Simulation summary

transition-state theory on ωB97M-V//r²SCAN+rVV10 with a CCSD(T) cluster correction run on H-covered Si(001)-2×1 with unrebonded SB steps, reaction Ge2H6(g) + H* → GeH3* + GeH4(g) (exchange with a surface group; the molecule's Ge atom gives one of its own H atoms to the leaving group, and takes the surface's) at a surface Si atom at a step's edge, 4.73 nm² cell (remark: not checked against measurements) finished: base-10 logarithm of the rate constant (s⁻¹) at 800 °C, with the adsorbed state as the initial state = 5.5, base-10 logarithm of the rate constant (s⁻¹) at 1000 °C, with the adsorbed state as the initial state = 6.7
transition-state theory on HSE06-D3(BJ)//r²SCAN+rVV10 with a ωB97M-V cluster correction run on amorphous SiO2 with 1.4 × 10¹⁴ free OH groups/cm², etch step (*O)3Si(OH) + HF(g) + HF(g) → (*O)3SiF + HF(g) + H2O(g) (HF replacing OH, with a second HF as the proton's relay), at the Si that starts bonded to O at 1.62, O at 1.63, O at 1.65 and O at 1.66 Å, whose 1.62 Å bond breaks, 1.45 nm² cell (remark: r2SCAN+rVV10 missed its lab check on barriers; a higher saddle may lie on the way; one patch of a glass that a learned potential made; one site of one small amorphous model; the surface is metastable, as it has a lower form) finished: log10 of the forward rate constant (s⁻¹) at 25 °C, starting from the adsorbed reactant = -4.5, log10 of the forward rate constant (s⁻¹) at 250 °C, starting from the adsorbed reactant = 3.4, log10 of the forward rate constant (s⁻¹) at 600 °C, starting from the adsorbed reactant = 7.7